| formula | space group | case | method | remark | result |
|---|---|---|---|---|---|
| W4AlS8 | F-43m | - | r2SCAN meta-GGA | - | electronic density of states near the Fermi level (within about 0.4 eV) 0.508 states/eV per atom |
| ordered Hf0.5Ti0.5O2 | Pmn2_1 | at 4 GPa | GGA-PBE | doubtful | m_e* 1.64 mₑ |
| Si | Ia-3 | -1.5% biaxial strain in the (001) plane | SCC-DFTB (tight binding) | - | E(ε) − E(0) 5.854 meV per atom; mean in-plane stress (negative in compression) -3.453 GPa |
| K1 La1 S4 Si1 | P2_1/m | -0.5% uniaxial strain along [100] | GGA-PBEsol | - | atomic volume 25.0 Å³/atom |
| Rh1 Ru2 | Cmcm | -3% biaxial strain in the (100) plane | r2SCAN meta-GGA | doubtful | longest Rh bond length in the first coordination shell 2.763 Å |
| Co2 Cu2 Ni1 | Imm2 | -0.5% biaxial strain in the (010) plane | GGA-PBEsol | - | atomic volume 10.7 Å³/atom |
| Sb2 Se1 Te2 | - | atomically thin sheet, +0.75% biaxial strain in its plane | HSE06@PBE | doubtful | electron affinity χ 4.49 eV |
| Ca1 Cl3 Tl1 | Pm-3m | - | MACE-MPA-0 (machine-learned potential) | - | isotropic shear modulus μ (Hill approximation) 10.89 GPa; Young's modulus (Voigt–Reuss–Hill average) 28.37 GPa; c11 51.94 GPa; c12 9.86 GPa; c44 6.78 GPa; Poisson's ratio (Voigt–Reuss–Hill average) 0.302 |